Simulation summary

Calculations on a neutral vacancy on the Se sublattice (VSe) (site 2 of 6) in Hf$_4$PtSe$_6$Te$_4$ in P3m1 (45 atoms per supercell) with HSE06+D3(BJ) yield a near-Fermi-level density of states (DOS, window half-width ≈ 0.4 eV) of 0.220 states/eV per atom.

With MS-B86bl, we obtain for a Pt dopant on a Zn site (PtZn) in wurtzite ZnS in P6$_3$mc (1/18 substitution) a M$_{tot}$ per cell of 1.998 μB and a largest single-site spin moment (m$_{max}$) of 0.922 μB.

Calculations on a Ru dopant on a Fe site (RuFe) in FePt$_2$Cu in Pmmm (1/8 substitution) with PBEsol yield a near-Fermi-level density of states (DOS, window half-width ≈ 0.4 eV) of 0.837 states/eV per atom, a DOS spin polarization near E$_F$ of -2.22 %, a M$_{tot}$ per cell of 2.422 μB and a largest single-site spin moment (m$_{max}$) of 3.181 μB.

With HSE06, we obtain for Cs$_2$CdGeO$_4$ in I$\bar{4}$ a computed band gap of 4.13 eV.